First-principles data

L12 TiIr3
functional: GGA-PBEsol
bulk modulus: 328 GPa

Sn2GeSi2C in Cm
functional: HSE
volume: 20.9 Å³/atom

MnP-type PdSn
functional: GGA-PBEsol
lattice constant a: 6.124 Å
lattice constant b: 3.937 Å
lattice constant c: 6.288 Å
density: 9.864 g/cm³
mean distance to the nearest neighbour: 2.658 Å
experiment: a = 6.13 Å (oP8, on the paper's own axes)

MgHg2Te3 in No. 44, at 4 GPa
functional: HSE
theoretical band gap: 1.24 eV

ScGaN2 in No. 166, +2% uniaxial strain along [0001], other dimensions held
functional: GGA-PBEsol
energy relative to the unstrained cell: 5.257 meV/atom
uniaxial stress, positive in tension: 8.348 GPa

ScWO4 in No. 65
functional: GGA-PBEsol
density of states within about 0.2 eV of the Fermi level: 0.340 states/eV per atom
shear modulus (Hill average): 87.91 GPa
Young's modulus (Hill average): 232.0 GPa
Poisson's ratio (Hill average): 0.320
longitudinal speed of sound in a polycrystal: 6.879 km/s
transverse speed of sound in a polycrystal: 3.542 km/s

LuSbO3 in No. 160
functional: GGA-PBEsol
remark: doubtful
hole mass (harmonic mean over directions): 2.092 m_e

W4STe7 in P3m1
functional: r2SCAN+rVV10
elastic constant C44: 18.31 GPa
Poisson's ratio (Hill average): 0.187

TiGeO4 in No. 119, -2% biaxial strain in the (001) plane
functional: PET-OMat-S (machine-learned potential)
energy relative to the unstrained cell: 7.528 meV/atom
mean in-plane stress, positive in tension: -5.353 GPa

In2Sn in No. 12
functional: PET-MAD-S 1.6 (machine-learned potential)
volume: 26.6 Å³/atom

BaAu2Ga in No. 166
functional: r²SCAN
resistivity at 300 K: 25.8 μΩ cm

AsP3 in No. 146
functional: r2SCAN+rVV10
theoretical band gap: 1.26 eV